Simulation summary

[r2SCAN] NbN (niobium nitride) [Fm-3m], uniaxial tension along [100] superimposed on a constant hydrostatic tensile stress of 2 GPa, other stress components relaxed, stress and strain relative to the hydrostatic state (remark: in r2SCAN the structure is unstable, or nearly so, even before it's strained): shortest Nb–N bond length at peak stress among bonds present in the unstrained crystal = 2.16 Å, d_max(Nb–N) at peak stress over pairs that are neighbors at zero strain = 2.49 Å